Simulation summary

Calculations on oxygen-site fluorine paired with an oxygen monovacancy in monoclinic HfO2 (on the O site with 4 Hf neighbours at a mean 2.20 Å and the O site with 3 Hf neighbours at a mean 2.08 Å, net spin 1 μB at charge 0 and 0 μB at charge -1) with HISS (remark: the host also self-traps holes; such values missed their lab check) yield a classical (Franck-Condon) emission energy for radiative hole capture at charge -1 of 5.35 eV.

With DFT-HSE06, we obtain for an interstitial tantalum atom in 4H-SiC in #186 (net spin 0 μB at charge +1 and 1 μB at charge 0) (remark: a lower electronic state was found; such energies were too low in their lab check) a vertical optical emission energy, conduction band to defect, charge +1 before capture of 0.32 eV, a vertical photoionization energy for electron emission from charge state 0 of 1.33 eV, a classical (Franck-Condon) emission energy for radiative hole capture at charge 0 of 1.81 eV and an E_abs for hole photoemission to the valence band from q = +1 (vertical) of 2.82 eV.